Computed values

r2SCAN run on B2 IrAl (space group Pm-3m), face: (1 1 0), rich: Al finished: surface energy of the most stable (110) termination in the Al-rich limit = 1.97 J/m2
a learned potential, on a structure that the potential relaxed and DFT didn't run on CaPtAl4Si2 (space group P-3m1) finished: MLIP-relaxed volume (no DFT relaxation) = 19.51 Å^3/atom, MLIP formation energy (MLIP-relaxed structure, no DFT relaxation) = -0.534 eV per atom, MLIP energy above competing phases (MLIP-relaxed structure, no DFT relaxation) = 16 meV per atom
PBEsol run on Si: the Si(001) surface with 3 Ge added, structure c9204f finished: E_rel (start = 0) = 0.12 eV
r2SCAN+rVV10 run on AgTi2TaS6 (space group R-3, No. 148), (2-1-16)-oriented surface finished: electron work function = 5.02 eV
LDA run on TaC/HfO2 (1.2 nm)/SiO2 (0.4 nm) with 2 C and 1 N in the oxygen plane finished: gate-source threshold voltage = 0.468 V, channel sheet density Ns = 5.31 10¹²/cm², effective work function = 4.65 eV, work of separation per unit area = 8.92 J/m2
r2SCAN run on PtBeSi (space group Pnma, No. 62), (2 0 1)-oriented surface finished: electron work function = 4.56 eV
PBE run on BaSb2 (space group Cmcm, No. 63) finished: ρ = 5.95 g/cc, decomposition energy (negative if stable) = 50 meV per atom, cohesive energy of the solid = 3.11 eV per atom, DOS(EF) = 0.27 per eV per atom
r2SCAN run on NiAlSi (space group F-43m, No. 216), (1 1 1)-oriented surface finished: energy barrier for dissociating gaseous H2 on the surface (r²SCAN) = 0.06 eV, TS energy for H2 bond scission calculated with the r2SCAN meta-GGA = 0.06 eV, adsorption energy ΔE_ads of H2 dissociated into neighboring fragments, calculated with r2SCAN = -0.97 eV